ThCr2Si2-type SrCo$_{2}$Si$_{2}$ (+1% biaxial strain in the (001) plane, other dimensions held) was studied in HSE06, where its N(E) within ~0.2 eV of E$_{F}$ equals 0.203 states/eV per atom, its strain energy E$_{s}$ equals 2.956 meV per atom and its ⟨σ$_{∥}$⟩ (tension positive) equals 2.852 GPa.
Al2 Ir1 Pt2 (space group No. 164) (at 5 GPa) was studied in HSE06, where its N(E) within ~0.2 eV of E$_{F}$ equals 0.199 states/eV per atom.
Within SCAN, Zr2ZnAl (space group Pmmm) is found to have a N(E) within ~0.2 eV of E$_{F}$ of 0.620 states/eV per atom and a mean carrier speed at the Fermi energy of 3.863 10⁵ m/s.
Within HSE06, SnGe (space group R-3m) (+2% biaxial strain in the (0001) plane) is found to have a N(E) within ~0.2 eV of E$_{F}$ of 0.092 states/eV per atom.
TaRu3Ge2 (space group P4/mmm) (-1.6% uniaxial strain along [001]) was studied in PBEsol, where its N(E) within ~0.2 eV of E$_{F}$ equals 0.538 states/eV per atom and its uniaxial tensile stress (negative in compression) equals -3.397 GPa.
Ru3 Si4 W1 (space group No. 146) was studied in HISS, where its N(E) within ~0.2 eV of E$_{F}$ equals 0.267 states/eV per atom.
Within r2SCAN, Ni2 Sc2 Sn1 (space group No. 65) is found to have a N(E) within ~0.2 eV of E$_{F}$ of 0.610 states/eV per atom.
Al1 B3 P2 Sb2 (space group No. 35) (at 6 GPa) was studied in r²SCAN+SOC, where its N(E) within ~0.2 eV of E$_{F}$ equals 0.023 states/eV per atom.
Within MS-PBEl, α-TiAu is found to have a N(E) within ~0.2 eV of E$_{F}$ of 0.513 states/eV per atom and a mean carrier speed at the Fermi energy of 4.232 10⁵ m/s.
Pb2TiNbO6 (space group P4/mmm) (+2% biaxial strain in the (001) plane) was studied in AM05, where its N(E) within ~0.2 eV of E$_{F}$ equals 0.262 states/eV per atom.
Within WC, Au2 Hf1 Sr1 (space group No. 123) (on the lattice of SrHfPd2) is found to have a N(E) within ~0.2 eV of E$_{F}$ of 0.772 states/eV per atom.
Mo2 Nb1 Si6 (space group No. 21) (+2% biaxial strain in the (001) plane) was studied in rMS-RPBEl, where its N(E) within ~0.2 eV of E$_{F}$ equals 0.273 states/eV per atom.